tetragonal Ag₂GaBSe₄ (I4̄) by TASK → calculated smallest vertical gap minus fundamental gap at the TASK level 0.02 eV
K2Ga4O7 (P-31m) by TASK → calculated smallest vertical gap minus fundamental gap at the TASK level 0.04 eV
tetragonal HgGaAlS₄ (I4̄) by TASK → calculated smallest vertical gap minus fundamental gap at the TASK level 0.00 eV
olivine LiScGeO₄ by TASK → calculated smallest vertical gap minus fundamental gap at the TASK level 0.05 eV
rhombohedral BaMg₆O(PO₄)₄ (R3̄m) by TASK → calculated smallest vertical gap minus fundamental gap at the TASK level 0.09 eV
tetragonal Mg₄OF₆ (P4₂/nmc) by TASK → calculated smallest vertical gap minus fundamental gap at the TASK level 0.04 eV
Ge3Sb4O12 (I-43d) by TASK → calculated smallest vertical gap minus fundamental gap at the TASK level 0.03 eV
tetragonal TiSn₄O₁₀ (P4₂/mnm) by TASK → calculated smallest vertical gap minus fundamental gap at the TASK level 0.00 eV
orthorhombic MgCd₂Se₃ (Imm2) by TASK → calculated smallest vertical gap minus fundamental gap at the TASK level 0.00 eV
ilmenite-type MgGeO3 (R-3) by TASK → calculated smallest vertical gap minus fundamental gap at the TASK level 0.13 eV
orthorhombic LiHgAsO₄ (Pnma) by TASK → calculated smallest vertical gap minus fundamental gap at the TASK level 0.00 eV
scheelite-type holmium vanadate by TASK (remark: 4f levels left out) → calculated smallest vertical gap minus fundamental gap at the TASK level 0.00 eV
wurtzite-derived Zn₃WN₄ by TASK → calculated smallest vertical gap minus fundamental gap at the TASK level 0.21 eV
monoclinic GaAl₂P₃ (Cc) by TASK → calculated smallest vertical gap minus fundamental gap at the TASK level 0.35 eV